Calculated properties

compound; case; theory; remark; isotropic hyperfine constant a(²⁹Si) [MHz]; silicon-29 dipolar hyperfine coupling constant (A∥ − A_iso)/2 [MHz]
silicon (Si); Pt–C complex (Pt_Si–C_Si), charge -1, spin 1/2, about Cs symmetry, nucleus: Si with 4 Si at 2.35 to 2.39 Å, 5.44 Å from the atom with the most spin; HSE06; the isotropic part lacks core polarization; -33.5; -2.11